Simulation summary

We ran r2SCAN on a freestanding (110) thin film (t = 1.81 nm) of moly disilicide [I4/mmm, No. 139] (slab of 8 atomic layers, ordered O adlayer (5.6 atoms/nm²) on the top surface) (remark: not checked against measurements) and found that its adsorption energy per O atom relative to ½ O$_2$ (negative = bound, no ZPE) is -3.22 eV.
We ran r²SCAN+rVV10//rev-vdW-DF2 on CCHCH(O)CH$_2$CC adsorbed on the W (110) facet (remark: the same calculation in rev-vdW-DF2 missed its lab check) and found that its E$_{form}$ (ref. CH$_4$(g), H$_2$O(g), H$_2$(g)) is 3.60 eV.
We ran B2GP-PLYP-D3(BJ)//ωB97X-D3(BJ) on the gas-phase dissociative electron attachment e⁻ + CHClI2 → CHI2⁻ + Cl (remark: not checked against measurements) and found that its thermodynamic threshold energy at 0 K is 1.23 eV.
We ran r²SCAN ΔSCF on HSE06 geometries on an O atom (bonded to 3 Al at 1.80 to 1.89 Å; 4.8 Å into the amorphous Al2O3 from the interface) in a stack of a-Al$_2$O$_3$-coated a-InGa$_3$Zn$_2$O$_8$ (remark: atoms' shifts narrowly missed their lab check; one small model of the interface; includes this model's interface dipole) and found that its oxygen 1s binding energy minus its average over the interior of the amorphous InGa$_3$Zn$_2$O$_8$ layer is -0.36 eV.
When adsorbed atomic H on the (111) surface of Pt [Fm-3m] (unreconstructed, with the A step (close-packed, with a square microfacet), on the vicinal (557) surface with terraces 13.6 Å wide, one H per 8.3 Å of step, with H in the terrace's middle, in an hcp hollow, bonded to 3 Pt of the terrace) is calculated with PBEsol, the Δz above the unrelaxed top layer of the terrace is 0.99 Å and the shortest H-Pt interatomic distance is 1.85 Å.
When the reaction [C4H10O3P]H* + Hf(NMe2)4 → [C4H10O3P]Hf(NMe2)3* + HNMe2 (Hf(NMe2)4 = tetrakis(dimethylamido)hafnium) at a full inhibitor layer of butylphosphonic acid (bound by BuPO3H2 + OH* → PC4H10O3* + H2O; 3.3 per nm²) on amorphous HfO2 with 6.7 OH per nm² (1.19 nm² cell, gas at 10 Pa) is calculated with transition-state theory on rev-vdW-DF2//r²SCAN+rVV10 (remark: not checked against measurements; from a constrained structure, not a true saddle; one patch of a glass that a learned potential made; the separated products may be too high; the top may be a constrained point on the way into the layer; with estimated vibrations), the log10 of the net rate per site in s⁻¹ at 150 °C, ignoring competing reactions is -5.6, the log10 of the net rate per site in s⁻¹ at 250 °C, ignoring competing reactions is -6.0 and the log10 of the net rate per site in s⁻¹ at 350 °C, ignoring competing reactions is -6.3.
We ran r2SCAN on an aluminum-on-molybdenum substitution in molybdenum mononitride [Pnma, No. 62] (chemical potentials bounded by the elemental phases or spontaneous vacancy formation, competing compounds not considered) (remark: not checked against measurements; the perfect host can distort, which makes this less sure) and found that its heat of solution of bulk aluminum at the Mo-rich limit is -0.37 eV and its heat of solution of bulk aluminum at the N-rich limit is -1.40 eV.
When antipolar orthorhombic (Pbca) ZrO2 with Y on 12.5% of the cation sites and compensating vacancies on 3.12% of the O sites, with the dopants filling adjacent cation planes in turn, normal to the polar phase's b axis (stress-free, Zr28Y4O62 cell) is calculated with HSE06 on r²SCAN+rVV10 geometries (remark: not checked against measurements; the polar phase is strongly distorted), the highest occupied electronic level measured from that of the polar Pca2_1 structure, with energies lined up at the anions is -0.04 eV and the ΔE$_{CBM}$ vs polar Pca21 phase (anion alignment) is -0.15 eV.
When 12.5 cat.% Al + 6.25 cat.% Si co-doped tetragonal ZrO$_2$ (P42/nmc) with compensating O vacancies on 3.12% of O sites (fully relaxed Zr$_{26}$Al$_4$Si$_2$O$_{62}$ supercell, one special quasi-random structure) is calculated with HSE06 on r²SCAN+rVV10 geometries (remark: not checked against measurements; the polar phase is strongly distorted), the highest occupied electronic level measured from that of the polar Pca2_1 structure, with energies lined up at the anions is -0.04 eV and the ΔE$_{CBM}$ vs polar Pca21 phase (anion alignment) is 0.40 eV.
We ran r2SCAN on an In atom (bonded to 7 O at 2.14 to 2.43 Å) in amorphous In-Ga-Zn oxide (In:Ga:Zn = 3:1:2) (defect-free, quenched sample 6) (remark: such values missed their lab check, which had only other elements; a learned potential made the glass) and found that its C_Q(¹¹⁵In) is -122 MHz and its quadrupolar asymmetry parameter η$_Q$ is 0.66.
We ran PBEsol on rescaled r²SCAN geometries on a freestanding (110) thin film (t = 0.67 nm) of metallic rhodium [Fm-3m, No. 225] (5 monolayers) (remark: functionals differ widely on its moments) and found that its N(E$_F$) is 2.05 states/(eV atom).
When AlMe2Cl adsorbed on Si(111), with one CH3 on each top Si atom (molecular adsorption, coverage 0.87 nm⁻²) is calculated with ωB97M-V//r²SCAN+rVV10 (remark: not checked against measurements; counts from the monomer, though the vapour can be largely dimers), the adsorbate binding energy E$_b$ (more negative = stronger binding) is -0.52 eV.
We ran B2GP-PLYP-D3(BJ)//ωB97X-D3(BJ) on dissociative ionization of gas-phase HfF$_4$(C$_2$H$_4$) by electron impact to give HfF$_3$(C$_2$H$_4$)⁺ + F + 2e⁻ (remark: not checked against measurements) and found that its thermodynamic threshold energy at 0 K is 13.21 eV.
We ran r²SCAN+rVV10 on a single Ag adatom on free-standing pristine monolayer 1H-MoS$_2$ under 2% biaxial tensile strain (adsorption geometry, 81-atom sheet under periodic boundary conditions) (remark: the spin state depends on the k-mesh) and found that its HOMO energy relative to the vacuum level on the atom's side is -4.44 eV and its LUMO energy referenced to vacuum at the atom-bearing face is -4.35 eV.
When a surface Si atom (bonded to 4 Ni and Si, and to S of the adsorbate; level with the adsorbate-free surface's top heavy atom) beside intact adsorbed SOCl2 on clean NiSi(010) slab (Miller indices referred to the Pnma cell with b shortest) (areal coverage of 0.89 per square nanometer) is calculated with r²SCAN ΔSCF on r²SCAN+rVV10 geometries (remark: its lab check passed, but had no case like this; the thin slab distorts; the surface is metastable, as it has a lower form; at best metastable, as a reacted form is lower), the binding energy of the Si 2p3/2 photoemission line (zero at the Fermi level, calibrated using one measured line) is 99.61 eV, the E$_B$(Si 2p3/2) − E$_B$(substrate Si 2p3/2) is 0.04 eV, the Si 2p3/2 core-level shift excluding final-state screening, relative to the same line of the substrate is 0.15 eV and the core-hole screening contribution to the Si 2p3/2 BE shift relative to the substrate signal is -0.11 eV.
We ran r²SCAN+rVV10//rev-vdW-DF2 on the reaction CFO* → CO* + F* on Ir(211) (remark: not checked against measurements) and found that its reaction energy for separately adsorbed reactants and products is -1.13 eV.
We ran PBE0-D3(BJ)//ωB97X-D3(BJ) on the gas-phase dissociative electron attachment e⁻ + MoH2F3 → MoHF3⁻ + H (remark: not checked against measurements) and found that its thermodynamic threshold energy at 0 K is 0.27 eV.
We ran LC-ωPBE-D3(BJ)/SMD//B3LYP-D4 on the aqueous cleavage of the Si-N bond of Si(NHSiH3)2F-NHSiH3 (a cluster model of silicon nitride) by HF with H3PO4 (3 further explicit waters, etchant at 1 mol/L, its parts already together, associative path) (remark: this method missed its lab check) and found that its ΔG(INT3, adduct) vs. separated reactants at 25 °C is -23.7 kJ mol⁻¹, its Gibbs free energy of the fourth transition state (2 H transfers) relative to the separated reactants at 25 °C is -18.5 kJ mol⁻¹, its ΔG(separated reactants → adduct Int4) at 25 °C is -53.9 kJ mol⁻¹, its relative Gibbs energy of transition state 5 (Si–N scission, 25 °C, separated reactants = 0) is -9.8 kJ mol⁻¹ and its product-complex free energy at 25 °C, referenced to the free reactants is -46.4 kJ mol⁻¹.
When tetrakis(dimethylamido)hafnium adsorbed on a full inhibitor layer of (dimethylamino)trimethylsilane (bound by SiMe3(NMe2) + H* → SiC3H9* + C2H7N; 3.9 per nm²), less one molecule per cell, on amorphous Ta$_2$O$_5$ surface with an OH density of 4.7 nm⁻² (surface cell area 1.27 nm², p = 10 Pa) is calculated with transition-state theory on optB88-vdW//r²SCAN+rVV10 (remark: not checked against measurements; one patch of a glass that a learned potential made; the slab has a lower form; with estimated vibrations), the lg θ$_{eq}$ for molecular adsorption at 250 °C, with no reactions considered is -7.6.
When an intermediate structure in the gas-phase conversion of IrCl₃ and H₂ into IrH₂Cl₃ by oxidative addition (on the triplet surface, with both reactant-side and product-side bonds) is calculated with r²SCAN-D4//ωB97X-D3(BJ) (remark: not checked against measurements; strong spin-orbit coupling is left out), the enthalpy at 298 K with respect to the infinitely separated reactants is -76.5 kJ mol⁻¹.
We ran HSE06 on r²SCAN+rVV10 geometries on TiO$_2$:Al,Ta (rutile, 1 Al_Ti + 1 Ta_Ti in 8 f.u.) (lowest-energy config. found, (110) film strained to match SnO$_2$, s.g. Cm) (remark: not checked against measurements; functionals give different space groups; for one orientation of the dopants) and found that its calculated band gap is 3.59 eV.
We ran ωB97M-V//PBE0-D3(BJ) on the gas-phase reaction BCl2Br → BClBr + Cl (remark: not checked against measurements) and found that its bond-breaking enthalpy at 298 K is 501.1 kJ mol⁻¹, its ΔG (298 K, 1 bar) is 459 kJ mol⁻¹, its ΔG (500 K, 1 bar) is 430 kJ mol⁻¹ and its ΔG (700 K, 1 bar) is 401 kJ mol⁻¹.
We ran transition-state theory on HSE06-D3(BJ)//r²SCAN+rVV10 with a ωB97M-V cluster correction on the etch step (*N)2(*NH)Si(OH) + HCl(g) → (*N)2(*NH)SiCl + H2O(g) (HCl replacing OH) on β-phase Si$_3$N$_4$ (0001) surface functionalized with OH at 6.0 groups/nm² and NH at 6.0 groups/nm² (1.50 nm² surface cell) (remark: r2SCAN+rVV10 missed its lab check on barriers; a lower path may exist; the surface is metastable, as it has a lower form) and found that its common logarithm of the rate in s⁻¹ per empty site for crossing the barrier from the gas at 1 Torr and 25 °C is -25.9, its common logarithm of the rate in s⁻¹ per empty site for crossing the barrier from the gas at 1 Torr and 250 °C is -13.7, its common logarithm of the rate in s⁻¹ per empty site for crossing the barrier from the gas at 1 Torr and 600 °C is -7.2, its log₁₀ of the surface reaction rate constant k (s⁻¹) from the adsorbed state at 25 °C is -20.5, its log₁₀ of the surface reaction rate constant k (s⁻¹) from the adsorbed state at 250 °C is -6.4 and its log₁₀ of the surface reaction rate constant k (s⁻¹) from the adsorbed state at 600 °C is 1.1.
We ran ωB97M-V//ωB97X-D3(BJ) on the gas-phase dissociative electron attachment e⁻ + TiCl2(NEt2) → TiCl2 + NEt2⁻ (remark: not checked against measurements) and found that its thermodynamic threshold energy at 0 K is 2.64 eV.